First-principles data

Compound & System & Theory & Result \\
\hline
Si(100)-(2×1) with Cl-saturated dimers (1 Cl on each dimer Si) & recoil ejection of SiCl from the surface, kick 25° from the outward normal at a random open azimuth to the group SiCl as a whole, which has 3 Si-Si bonds to the surface and whose Si lies 1.94 Å below the highest atom, 1.18 nm² cell at 0 K, one trajectory after a recoil of 9.442 eV & r2SCAN molecular dynamics & net rise of the SiCl over the first 145.93 fs 3.55 Å; net rise of the SiCl over the first 179.79 fs 4.03 Å; net rise of the SiCl over the first 214.77 fs 4.51 Å; net rise of the SiCl over the first 253.08 fs 5.03 Å; net rise of the SiCl over the first 292.35 fs 5.54 Å \\
H-passivated Si$_{0.5}$Ge$_{0.5}$(100)-2×1 (one H on every dimer atom) after an uptake of 0.8 HCl/nm² & recoil ejection of SiCl from the surface, kick along the outward normal to the group SiCl as a whole, which has 1 Si-Si and 2 Si-Ge bonds to the surface and whose Si lies 1.93 Å below the highest atom, 1.22 nm² cell at 0 K, one trajectory after a recoil of 8.763 eV & r2SCAN molecular dynamics & net rise of the SiCl over the first 118.64 fs 3.53 Å; net rise of the SiCl over the first 147.24 fs 4.00 Å; net rise of the SiCl over the first 182.44 fs 4.53 Å \\